{"compound": "CoIn2SnO6", "space_group": "R3", "method": "r2SCAN+U", "ΔE to next VB (same spin) [eV]": 0.04}
{"compound": "Tl2PbNiF6", "space_group": "Pmmn", "method": "r2SCAN+U", "ΔE to next VB (same spin) [eV]": 0.00}
{"compound": "Bi2RuO5", "space_group": "P21/c", "method": "r²SCAN", "ΔE to next VB (same spin) [eV]": 0.00}
{"compound": "Lu2MgWO6", "space_group": "P1", "method": "r2SCAN+U", "ΔE to next VB (same spin) [eV]": 0.02}
{"compound": "Rb2VCl4", "space_group": "I4/mmm", "method": "r2SCAN+U+rVV10", "ΔE to next VB (same spin) [eV]": 0.00}
{"compound": "Ca6RuN5", "space_group": "Cmcm", "method": "r²SCAN", "ΔE to next VB (same spin) [eV]": 0.24}
{"compound": "Sr2ScMoO6", "space_group": "P-1", "method": "r2SCAN+U", "ΔE to next VB (same spin) [eV]": 1.55}
{"compound": "Ca2NiN2", "space_group": "I4/mmm", "method": "r²SCAN", "ΔE to next VB (same spin) [eV]": 0.16}
{"compound": "CH3CeO7S", "space_group": "P41", "method": "r2SCAN+U", "ΔE to next VB (same spin) [eV]": 0.00, "energy separation between the spin-up and spin-down valence-band maxima [eV]": 2.12}
{"compound": "C16H38Cl2CuN6O8", "space_group": "P-1", "method": "r2SCAN+rVV10", "ΔE to next VB (same spin) [eV]": 0.90, "energy separation between the spin-up and spin-down valence-band maxima [eV]": 0.88}
{"compound": "Fe2SbCl8", "space_group": "C2/m", "method": "r2SCAN+U+rVV10", "ΔE to next VB (same spin) [eV]": 0.52}
{"compound": "VP2O7", "space_group": "P21/c", "method": "r2SCAN+U", "ΔE to next VB (same spin) [eV]": 0.00}
{"compound": "Bi2CmO4At", "space_group": "P4/mmm", "method": "r²SCAN", "ΔE to next VB (same spin) [eV]": 0.00}
{"compound": "NiZrBr6", "space_group": "P-31m", "method": "r2SCAN+U+rVV10", "ΔE to next VB (same spin) [eV]": 0.05}
{"compound": "MnP2O7", "space_group": "P21/c", "method": "r2SCAN+U", "ΔE to next VB (same spin) [eV]": 0.00}
{"compound": "Ac2NiRhO6", "space_group": "P21/c", "method": "r2SCAN+U", "ΔE to next VB (same spin) [eV]": 0.00}
{"compound": "Tl2MnGeF6", "space_group": "Fm-3m", "method": "r2SCAN+U", "ΔE to next VB (same spin) [eV]": 0.43}
{"compound": "KNaRuBr6", "space_group": "P312", "method": "r2SCAN+rVV10", "ΔE to next VB (same spin) [eV]": 0.48}
{"compound": "gadolinium disilicate", "space_group": "C2/m", "method": "r²SCAN", "ΔE to next VB (same spin) [eV]": 0.09}
{"compound": "K5CmO5", "space_group": "C2/m", "method": "r²SCAN", "ΔE to next VB (same spin) [eV]": 0.29}
{"compound": "K2CuP2O7", "space_group": "P-421m", "method": "r²SCAN", "ΔE to next VB (same spin) [eV]": 0.15}
{"compound": "Tl3La2US6", "space_group": "C2/m", "method": "r2SCAN+rVV10", "ΔE to next VB (same spin) [eV]": 0.00}
{"compound": "MgFe4(PO4)4", "space_group": "Pm", "method": "r2SCAN+U", "ΔE to next VB (same spin) [eV]": 0.78, "energy separation between the spin-up and spin-down valence-band maxima [eV]": 1.07}
{"compound": "C12H20CoN10O6", "space_group": "P-1", "method": "r2SCAN+rVV10", "ΔE to next VB (same spin) [eV]": 0.13, "energy separation between the spin-up and spin-down valence-band maxima [eV]": 0.49}
{"compound": "ordered Sr0.75Ca0.25VO3", "space_group": "P2/m", "method": "r2SCAN+U", "ΔE to next VB (same spin) [eV]": 0.00}
{"compound": "K2ReCl4F2", "space_group": "I4/mmm", "method": "r2SCAN+rVV10", "ΔE to next VB (same spin) [eV]": 0.08}
{"compound": "Cr2TeO6", "space_group": "P42/mnm", "method": "r2SCAN+U", "ΔE to next VB (same spin) [eV]": 0.00}
{"compound": "Fr2NaEuBr6", "space_group": "Fm-3m", "method": "r2SCAN+rVV10", "ΔE to next VB (same spin) [eV]": 0.00}
{"compound": "Rb3Pb2USe6", "space_group": "C2/m", "method": "r2SCAN+rVV10", "ΔE to next VB (same spin) [eV]": 0.05}
{"compound": "PaSnCl6", "space_group": "R-3", "method": "r2SCAN+rVV10", "ΔE to next VB (same spin) [eV]": 1.81, "energy separation between the spin-up and spin-down valence-band maxima [eV]": 1.80}
{"compound": "copper(II) oxysulfate", "space_group": "C2/m", "method": "r²SCAN", "ΔE to next VB (same spin) [eV]": 0.00}
{"compound": "CoAl2Br8", "space_group": "C2/m", "method": "r2SCAN+U+rVV10", "ΔE to next VB (same spin) [eV]": 0.00}